TiNb<sub>3</sub>Ru<sub>8</sub> (P-4m2), in the TiNb<sub>3</sub>Co<sub>8</sub> lattice
functional: DFT-PBE
calculated band-gap energy: 0.0 eV

CSi<sub>2</sub> (P-3m1), under uniaxial strain of +1.5% in the [11-20] direction, other dimensions fixed
functional: GFN1-xTB (tight binding)
remark: doubtful: it relaxed to a cell whose proportions differ from the given one's by over 8%
calculated band-gap energy: 0.0 eV

Ni2Al (P-3m1), -1% biaxial strain in the (11-20) plane
functional: DFT (LDA)
calculated band-gap energy: 0.0 eV

Mg<sub>2</sub>BiCl (R3m)
functional: DFT-HSE06
calculated band-gap energy: 0.6 eV

MoB<sub>4</sub> (Immm)
functional: DFT (LDA)
calculated band-gap energy: 0.0 eV

CuAu-I ordered In<sub>0.5</sub>Ga<sub>0.5</sub>As (P-4m2), biaxially strained by +1.5% in the (001) plane
functional: DFT-HSE06
calculated band-gap energy: 0.3 eV
observed: unstrained In0.5Ga0.5As (alloy, F-43m): band gap 0.75 eV

normal spinel MgIn<sub>2</sub>O<sub>4</sub>
functional: HSEsol
calculated band-gap energy: 3.4 eV

SnSi<sub>2</sub>Ge<sub>3</sub> (Imm2), biaxially strained by +2.4% in the (001) plane, cell otherwise fixed
functional: RPBE
remark: doubtful: so small a gap may close between the k-points
calculated band-gap energy: 0.0 eV